Simulation summary

When TiO7I2 (No. 36) is calculated with r2SCAN and r2SCAN+rVV10 (remark: signs depend on the cell's orientation), the r33^ion is 22.2 pm/V, the r13^ion is 7.09 pm/V, the r51^ion is 3.42 pm/V, the r23^ion is 1.90 pm/V and the r42^ion is 1.04 pm/V.

When Li2GeF6 (No. 150) is calculated with r2SCAN meta-GGA (remark: signs depend on the cell's orientation), the r11^ion is 0.09 pm/V and the r41^ion is -0.08 pm/V.

We ran r2SCAN meta-GGA on TiZr3Pb4O12 (No. 1) (remark: signs depend on the cell's orientation) and found that its r22^ion is 14.0 pm/V, its r61^ion is 11.4 pm/V, its r33^ion is -11.2 pm/V, its r12^ion is 8.22 pm/V, its r11^ion is 6.02 pm/V and its r32^ion is 5.31 pm/V.

We ran r2SCAN and r2SCAN+rVV10 on ZnMg3Se4 (No. 215) (remark: signs depend on the cell's orientation) and found that its r41^ion is 0.37 pm/V.